{"formula": "RbCuRuF6", "sg": "C2/c", "xc": "r²SCAN", "Cu NQCC (absolute value) [MHz]": 102, "highest Cu NQR frequency [MHz]": 52.1, "electric field gradient Vzz at Ru [×10²¹ V/m²]": -17.2, "(Vxx − Vyy)/Vzz at the Ru site": 0.59, "Ru NQCC (absolute value) [MHz]": 192, "highest Ru NQR frequency [MHz]": 54.3}
{"formula": "C10H8N2S2", "sg": "P21/c", "xc": "r2SCAN+rVV10", "S NQCC (absolute value) [MHz]": 27.5, "highest S NQR frequency [MHz]": 15.1}
{"formula": "C24H42As2Cl2Pd", "sg": "P-1, triclinic", "xc": "r2SCAN+rVV10", "Cl NQCC (absolute value) [MHz]": 37.6, "highest Cl NQR frequency [MHz]": 18.8}
{"formula": "La2NiPd3Ga4", "sg": "P-4m2", "xc": "r²SCAN", "Ni NQCC (absolute value) [MHz]": 7.24, "highest Ni NQR frequency [MHz]": 3.62}